Calculated properties

AuO3V (space group #62) was studied in r2SCAN meta-GGA, where its bulk modulus equals 9 GPa.
strontium nickelate (space group #166) was studied in r2SCAN+U, where its energy of formation equals -1.81 eV/atom.
The (011) surface of RhPtGe2 (space group P21/m) (slab: large) was studied in RPBE, where its adsorption energy of H by RPBE equals -0.10 eV, its adsorption energy of S by RPBE equals -0.41 eV and its adsorption energy of H less that of S by RPBE equals 0.31 eV.
A (101)-oriented surface of Ga31Ho16Sb (space group #8) was studied in r2SCAN meta-GGA (remark: on the Ga3Sb side of (101), next to Ho), where its barrier to splitting gaseous H2 in r2SCAN equals 0.07 eV, its barrier to splitting adsorbed H2 in r2SCAN equals 0.31 eV and its transition-state energy for splitting H2 in r2SCAN equals 0.07 eV.
Within r2SCAN meta-GGA, Ga3Ge3HNa4O13 (space group #9) is found to have a density of 3.36 g/cm³, an energy above competing phases of 12 meV/atom and a cohesive energy of 4.58 eV/atom.
Within r2SCAN meta-GGA, NdNiGa (space group P4/nmm) is found to have an energy of formation of -0.57 eV/atom.
Within r2SCAN meta-GGA, Ge2PaRu2 (space group #139) is found to have a bulk modulus of 171 GPa.
MgSeTe2Zn2 (space group #156) was studied in r2SCAN meta-GGA, where its energy of formation equals -0.85 eV/atom.
BaS25Sc24 (space group #87) was studied in r2SCAN meta-GGA, where its density equals 3.69 g/cm³, its energy above competing phases equals 55 meV/atom, its cohesive energy equals 5.53 eV/atom and its states at Fermi level equals 0.51 per eV per atom.
The (111) surface of Ti3VRe2O (space group Fd-3m) was studied in r2SCAN meta-GGA, where its surface energy equals 2.46 J/m2.
Within r2SCAN meta-GGA, BiIrMo3O12 (space group #148) is found to have a shear modulus of 14 GPa and a Young's modulus of 34 GPa.
A (010)-oriented surface of LiO3Re (space group #13) was studied in r2SCAN meta-GGA (remark: on (010), with the saddle 0.04 eV below the gas), where its barrier to splitting gaseous NH3 in r2SCAN equals 0.00 eV.
Within r2SCAN meta-GGA, LiReO4 (space group I41cd) is found to have a flatness of the equilibrium shape of 1.
GeMg2NiZn2 (space group #12) was studied in HSE06 hybrid DFT, where its volume equals 15.7 Å³/atom.
Within HSE06 hybrid DFT, AsGa3In4O13 (space group #146) is found to have a calculated least direct gap of 2.62 eV and a calculated band gap with spin-orbit coupling of 2.62 eV.
Within r2SCAN meta-GGA, Bi10Pt26Sc5 (space group #79) is found to have a mean surface energy of the equilibrium shape of 0.46 J/m², a share of the equilibrium shape on its main form of face of 77 %, a flatness of the equilibrium shape of 6.48, an elongation of the equilibrium shape of 1, a sphericity of the equilibrium shape of 0.55 and a formation energy of a 5 nm particle of -0.547 eV per atom.
α-quartz silicon dioxide was studied in r2SCAN, averaged at 300 K, over all directions, where its mean hole mass equals 4.83 mₑ.
SrLaInSeS3 (space group Pnma) was studied in r2SCAN+rVV10, where its calculated band gap equals 1.90 eV.
Measurements on Bi2MgO6 (P42/mnm) find a band gap of 1.8 eV (approximate, n-type conducting). magnesium bismuthate (space group #60) was studied in HSE06 hybrid DFT, where its calculated least direct gap equals 1.21 eV.
Within r2SCAN meta-GGA, La8Li2O26Si6 (space group #147) is found to have a net moment of 0.00 μB/atom.
Within r2SCAN meta-GGA, Al2FeIr (space group #139) is found to have a net moment of 0.00 μB/atom.
B7Ir3N7Pt3Rb2Te12Tl (space group #143) was studied in r2SCAN+rVV10, where its density equals 7.41 g/cm³, its energy above competing phases equals 83 meV/atom and its cohesive energy equals 5.17 eV/atom.
A (0001)-oriented surface of GeNi3Si5 (space group #164) was studied in RPA, on RPBE's structures, where its adsorption energy of CO in the RPA equals 0.18 eV.
Within r2SCAN meta-GGA, a (130)-oriented surface of BCRe3 (space group #63) is found to have a surface energy of 1.70 J/m2.